First-principles data

## SbAsS3 in Pnma, No. 62, lead incorporated on the antimony sublattice, on 1 of 8 sublattice sites
DFT-LDA results
remark: doubtful: it includes the strain energy of another functional's geometry
energy of substitution: 0.26 eV

## ZrFeBr6 in C2/m, No. 12, chromium incorporated on the iron sublattice, on 1 of 4 sublattice sites
rVV10 results
remark: doubtful
net spin magnetisation per cell: 0.258 μB
largest local magnetic moment (spin contribution): 3.414 μB

## As2Se3 (arsenic(III) selenide), two-dimensional crystal
r²SCAN results
lattice parameter a: 3.731 angstrom
unit cell dimension b: 9.715 angstrom
out-of-plane distance between the outermost atoms: 5.937 angstrom

## Cu5Pt in Cm, No. 8, neutral vacant copper site (site 4 of 5), cell size N_atoms = 36
r²SCAN results
mean radial displacement of the defect's first coordination shell (positive outward): -0.025 angstrom
maximum atomic displacement in the host lattice: 0.096 angstrom